Calculated properties

InGaZnO4 in the amorphous phase, O atom (bonded to 1 In, 1 Ga and 2 Zn; 2.76 Å from the defect) at interstitial H (charge -1; as H on metal; nearest metals Zn at 1.8 Å, Ga at 1.8 Å, In at 2.1 Å, In at 2.7 Å and Zn at 3.1 Å); DFT (r2SCAN) (remark: such values missed their lab check; a learned potential made the glass; usually not the lowest form at this charge); C_Q (e²qQ/h) of ¹⁷O: -3.18 MHz; asymmetry ηQ of the quadrupole coupling tensor: 0.74